{"compound": "SiBr₂I(ads) on Mo₅Si₃(110) with Si termination", "method": "r2SCAN+rVV10//rev-vdW-DF2", "remark": "the same calculation in rev-vdW-DF2 missed its lab check", "formation energy with HBr(g), SiH₄(g), HI(g) and H₂(g) as reference species [eV]": -3.68}
{"compound": "adsorbed Al(CH₃)₃Cl on W(110)", "method": "rev-vdW-DF2", "remark": "this method missed its lab check; a bond is so stretched that an adsorbate may be little more than its pieces; some starts fell apart, so it may be short-lived", "formation energy relative to Al(s), CH₄(g), HCl(g) and H₂(g) [eV]": -1.92}
{"compound": "CH₂CNCH₂ adsorbate on the aluminum-terminated (001) face of θ-CuAl₂", "method": "r2SCAN+rVV10//rev-vdW-DF2", "remark": "the same calculation in rev-vdW-DF2 missed its lab check; the surface itself rearranges", "formation energy relative to CH₄(g), NH₃(g) and H₂(g) [eV]": 3.16}
{"compound": "N-doped amorphous Ga-Zn-O (one N_O, Ga:Zn = 1:2)", "system": "at an O site originally bonded to Ga at 1.83 Å, Ga at 1.85 Å, Zn at 1.99 Å, Fermi level at the conduction band minimum, against ½N2 and ½O2", "method": "HSE06", "remark": "a learned potential made the glass; not checked against measurements, and a related check on crystals missed; one site in one model", "defect formation energy E^f[X^q] for q = +1 [eV]": 6.32, "defect formation energy E^f[X^q] for q = -1 [eV]": 3.25}
{"compound": "Al(CH3CH(CH2)CH3)Cp adsorbed on Al-terminated Al3Ta(110)", "method": "optB88-vdW//rev-vdW-DF2", "remark": "the same calculation in rev-vdW-DF2 missed its lab check", "formation energy (reference species: Al(s), CH₄(g), H₂(g)) [eV]": 7.05}
{"compound": "acac adsorbed on Ru(0001)", "system": "acac: acetylacetonate", "method": "optB88-vdW//rev-vdW-DF2", "remark": "the same calculation in rev-vdW-DF2 missed its lab check", "formation energy relative to CH₄(g), H₂O(g) and H₂(g) [eV]": 3.49}
{"compound": "Cl at an interstitial site in amorphous InGaZnO₄ formed by cooling at 3 K/ps", "system": "at a site where it rests at charge -1 as a chloride ion, with Cl bonded to Zn at 2.29 Å, Zn at 2.46 Å, Fermi level at the conduction band minimum, against ½Cl2", "method": "DD-PBE0", "remark": "a learned potential made the glass; not checked against measurements; one site in one model", "defect formation energy E^f[X^q] for q = -1 [eV]": -1.40}
{"compound": "Al(EtCp)(CH3) adsorbed on Al/Ir-terminated IrAl(110)", "method": "r2SCAN+rVV10//rev-vdW-DF2", "remark": "the same calculation in rev-vdW-DF2 missed its lab check", "formation energy (reference species: Al(s), CH₄(g), H₂(g)) [eV]": 4.80}
{"compound": "Mo(HI)(NH)I adsorbed on Mo/N-terminated β-Mo2N(001)", "method": "optB88-vdW//rev-vdW-DF2", "remark": "the same calculation in rev-vdW-DF2 missed its lab check; the program warned about an electronic state; some starts fell apart, so it may be short-lived", "formation energy relative to Mo(s), HI(g), NH₃(g) and H₂(g) [eV]": -2.54}
{"compound": "adsorbed CH on Ir(111)", "method": "RPBE//rev-vdW-DF2", "remark": "the same calculation in rev-vdW-DF2 missed its lab check", "reaction energy of formation from gaseous CH₄ and gaseous H₂ [eV]": 0.82}
{"compound": "adsorbed SiCl₃ on Rh(111)", "method": "RPBE//rev-vdW-DF2", "remark": "the same calculation in rev-vdW-DF2 missed its lab check", "formation energy relative to HCl(g), SiH₄(g) and H₂(g) [eV]": -2.77}
{"compound": "CHCHCHCC adsorbed on the Si-terminated CoSi₂(111) surface precovered with 16.1 Si atoms/nm²", "system": "1.12 nm² cell", "method": "r2SCAN+rVV10//rev-vdW-DF2", "remark": "the same calculation in rev-vdW-DF2 missed its lab check on clean surfaces", "reaction energy of formation from gaseous CH₄ and gaseous H₂ [eV]": 8.02, "shift in adsorption energy vs. the clean surface (positive if weaker) [eV]": 0.68}
{"compound": "SiC adsorbed on Al/Rh-terminated RhAl(110)", "method": "rev-vdW-DF2", "remark": "this method missed its lab check", "formation energy relative to CH₄(g), SiH₄(g) and H₂(g) [eV]": 2.03}
{"compound": "CNH adsorbed on Mo/Si-terminated tetragonal MoSi2(110)", "method": "optB88-vdW//rev-vdW-DF2", "remark": "the same calculation in rev-vdW-DF2 missed its lab check", "formation energy relative to CH₄(g), NH₃(g) and H₂(g) [eV]": 1.56}
{"compound": "Ni(CH₂CHCH₂)(CH₂CCH₂) adsorbed on Ni-terminated δ-Ni₂Si(100) (axes b < a < c)", "method": "r2SCAN+rVV10//rev-vdW-DF2", "remark": "the same calculation in rev-vdW-DF2 missed its lab check", "formation energy (reference species: Ni(s), CH₄(g), H₂(g)) [eV]": 5.45}
{"compound": "substitutional fluorine impurity (F_O) in amorphous In-Ga-Zn-O of composition In:Ga:Zn = 3:1:1", "system": "at an O site originally bonded to Ga at 1.85 Å, Ga at 1.95 Å, In at 2.16 Å, Fermi level at the conduction band minimum, against ½F2 and ½O2", "method": "HISS", "remark": "a learned potential made the glass; not checked against measurements; one site in one model", "defect formation energy E^f[X^q] for q = +1 [eV]": -1.75, "defect formation energy E^f[X^q] for q = -1 [eV]": 0.96}
{"compound": "an interstitial O2 molecule in amorphous Ga-Zn oxide (Ga:Zn = 2:1)", "system": "at a site beside a void where it rests at charge 0 as a triplet O2 molecule, with O bonded to no metal, and O bonded to Zn at 2.49 Å, Fermi level at the conduction band minimum, against O2 gas", "method": "HISS", "remark": "a learned potential made the glass; not checked against measurements, and a related check on crystals missed; without dispersion; one site in one model", "defect formation energy E^f[X^q] for q = 0 [eV]": 0.84, "defect formation energy E^f[X^q] for q = -1 [eV]": -1.20, "defect formation energy E^f[X^q] for q = -2 [eV]": -3.06}
{"compound": "N on O's site in amorphous Ga-Zn oxide (Ga:Zn = 1:5)", "system": "at an O site originally bonded to Ga at 1.87 Å, Zn at 2.02 Å, Zn at 2.03 Å, Zn at 2.12 Å, Fermi level at the conduction band minimum, against ½N2 and ½O2", "method": "HISS", "remark": "a learned potential made the glass; not checked against measurements, and a related check on crystals missed; a single hole may be bound too weakly; one site in one model", "defect formation energy E^f[X^q] for q = 0 [eV]": 4.90}
{"compound": "SiClF2 adsorbed on Si-terminated Mo3Si(110)", "method": "rev-vdW-DF2", "remark": "this method missed its lab check", "formation energy with HF(g), SiH₄(g), HCl(g) and H₂(g) as reference species [eV]": -4.47}
{"compound": "an O vacancy near the interface of Al2O3 on GaN(0001)", "system": "3.1 Å into the amorphous Al2O3 from interface 1, the Ga face, (0001), of GaN against Al2O3, at a site bonded to 3 Al, Fermi level at the VBM of GaN, against O2 molecules", "method": "HSE06", "remark": "one site in one model; not converged with the cell's size; a lower structure may be missing; not checked against measurements", "E^f (q = +2) [eV]": 0.79}
{"compound": "SiH2F adsorbed on Mo(110)", "method": "optB88-vdW//rev-vdW-DF2", "remark": "the same calculation in rev-vdW-DF2 missed its lab check", "formation energy relative to HF(g), SiH₄(g) and H₂(g) [eV]": -3.14}
{"compound": "Cl-doped amorphous In-Ga-O (one Cl_O, In:Ga = 1:2)", "system": "at an O site originally bonded to Ga at 1.82 Å, In at 2.10 Å, In at 2.21 Å, Fermi level at the conduction band minimum, against ½Cl2 and ½O2", "method": "DD-PBE0", "remark": "a learned potential made the glass; not checked against measurements; one site in one model", "defect formation energy E^f[X^q] for q = +1 [eV]": 1.84}
{"compound": "atomic Ti adsorbed on Si-terminated C49-TiSi2(021) (axes a < c < b)", "method": "r2SCAN+rVV10//rev-vdW-DF2", "remark": "the same calculation in rev-vdW-DF2 missed its lab check", "ΔE_f (reference: Ti(s)) [eV]": -0.60}
{"compound": "surface-bound Ti atom on Al-terminated Al₃Ti(110)", "method": "rev-vdW-DF2", "remark": "this method missed its lab check", "ΔE_f (reference: Ti(s)) [eV]": 0.80}
{"compound": "Co(CH3N(CH3)CH2CHN(CH3)CH3)Cl adsorbed on Co(0001)", "method": "rev-vdW-DF2", "remark": "this method missed its lab check", "formation energy referenced to solid Co and gas-phase CH₄, NH₃, HCl and H₂ [eV]": 4.16}
{"compound": "O vacancy capturing one H in amorphous In-Zn-O (In:Zn = 2:1)", "system": "mean over 6 sites with 3 In around the site, Fermi level at the conduction band minimum, against ½O2 and ½H2", "method": "HSE06", "remark": "a learned potential made the glass; not checked against measurements; some of its traps are shallow in r2SCAN, and may ionise in a larger cell", "defect formation energy E^f[X^q] for q = -1 [eV]": 4.21}
{"compound": "interstitial hydrogen near the interface between amorphous HfO₂ and the underlying amorphous InGaZn₄O₇", "system": "2.7 Å into the amorphous HfO2 from interface 1, bonded to 1 O at charge +1, bonded to 1 Ga + 1 Zn at charge -1, Fermi level at the VBM of amorphous InGaZn4O7, against H2 molecules", "method": "HSE06", "remark": "one site in one model; not checked against measurements", "E^f (q = +1) [eV]": -3.37, "E^f (q = 0) [eV]": 2.40}
{"compound": "interstitial O₂ in an amorphous In–Ga–Zn oxide with atomic ratio In:Ga:Zn = 2:1:3", "system": "mean over sites beside voids, Fermi level at the conduction band minimum, against O2 gas", "method": "HISS", "remark": "a learned potential made the glass; not checked against measurements, and a related check on crystals missed; without dispersion", "defect formation energy E^f[X^q] for q = 0 [eV]": 1.63, "defect formation energy E^f[X^q] for q = -1 [eV]": 0.40, "defect formation energy E^f[X^q] for q = -2 [eV]": -0.69}
{"compound": "interstitial oxygen near the interface between amorphous Al₂O₃ and the underlying amorphous InGa₃Zn₂O₈", "system": "0.9 Å into the amorphous InGa3Zn2O8 from interface 2, bonded to 1 Al + 1 Ga + 1 O at charge +2, bonded to 1 Ga + 1 In + 1 Zn at charge -2, Fermi level at the VBM of amorphous InGa3Zn2O8, against O2 molecules", "method": "HISS", "remark": "one site in one model; includes a wider rearrangement of the stack; the defect moves or rebonds away from this site; not converged with the cell's size; its depth differs with its charge; not checked against measurements", "E^f (q = -1) [eV]": 3.99, "E^f (q = -2) [eV]": 5.39}
{"compound": "N on O's site in amorphous In-Ga-Zn oxide (In:Ga:Zn = 5:1:6)", "system": "at an O site originally bonded to Zn at 1.97 Å, In at 2.05 Å, In at 2.12 Å, Zn at 2.33 Å, Fermi level at the conduction band minimum, against ½N2 and ½O2", "method": "HISS", "remark": "a learned potential made the glass; not checked against measurements, and a related check on crystals missed; a single hole may be bound too weakly; one site in one model", "defect formation energy E^f[X^q] for q = 0 [eV]": 4.65}
{"compound": "N-doped amorphous In-Ga-O (one N_O, In:Ga = 2:1)", "system": "at an O site originally bonded to In at 2.12 Å, In at 2.15 Å, In at 2.24 Å, In at 2.26 Å, Fermi level at the conduction band minimum, against ½N2 and ½O2", "method": "HISS", "remark": "a learned potential made the glass; not checked against measurements, and a related check on crystals missed; one site in one model", "defect formation energy E^f[X^q] for q = +1 [eV]": 4.97, "defect formation energy E^f[X^q] for q = -1 [eV]": 3.52}
{"compound": "single-atom C adsorbate on the mixed Co+Si termination of CoSi(100)", "method": "rev-vdW-DF2", "remark": "this method missed its lab check; the surface itself rearranges", "reaction energy of formation from gaseous CH₄ and gaseous H₂ [eV]": 2.56}